DFT-r2SCAN predicts that the (201) surface of Sc2AuGa2 (P4/mbm) (ending in Ga over Sc) has a surface formation energy of 1.33 J m⁻².
r2SCAN+U predicts that the huntite-type NdFe3(BO3)4(01-12) surface (outermost layer a half-occupied layer of O, subsurface FeB, a half-occupied layer of O and O) has a surface formation energy of 1.08 J m⁻².
DFT-r2SCAN gives the Pr2Tl(100) surface (Pmmn) (outermost layer Pr2Tl, subsurface Pr2Tl) a surface formation energy of 0.84 J m⁻².
DFT-r2SCAN predicts that the Fe4Pt(100) surface (I4/m) (outermost layer Fe, subsurface Fe and Pt) has a surface formation energy of 2.23 J m⁻².
DFT-r2SCAN predicts that the La2Au4Zn3Al(112) surface (P-4m2) (outermost layer AuZn, subsurface La2Au2ZnAl) has a surface formation energy of 0.99 J m⁻².
DFT-r2SCAN predicts that the YMgAu2(100) surface (Fm-3m) (outermost layer a half-occupied layer of Au, subsurface YMg) has a surface formation energy of 1.27 J m⁻².
r2SCAN+rVV10 gives the (001) surface of ZrTeSeS (P21/m) (ending in Te over Se) a surface formation energy of 0.18 J m⁻².
r2SCAN+rVV10 gives the (100) surface of AmSb (Fm-3m) (ending in AmSb over AmSb) a surface formation energy of 0.73 J m⁻².